Simulation summary

According to HSE06, InGa3AlSb5 (R3m) (-2% biaxial strain parallel to (0001)) has a computed smallest direct gap of 0.565 eV.
At the PBEsol level, Ba3Hf2ZrO9 (Cmmm) shows a formation energy of -3.41 eV/atom.